Formula & Symmetry & Functional & Result \\
\hline
SnS(P$_{2}$S$_{6}$) & P1 & r2SCAN+rVV10 & enthalpy of formation -0.33 eV atom⁻¹ \\
SrSn2As2 & R-3m & DFT-PBEsol & total magnetic moment per atom 0.00 μ_B/atom \\
RhSbTeO$_{6}$ & P-31c & r2SCAN+rVV10 & calculated density 6.90 g cm⁻³; E$_{compound}$ − E$_{competing}$ phases 115 meV atom⁻¹; cohesive energy 4.30 eV atom⁻¹ \\
Pb3CdZn2O6(OH)6 & P21/c & r2SCAN+rVV10 & elastic modulus (E) 145 GPa \\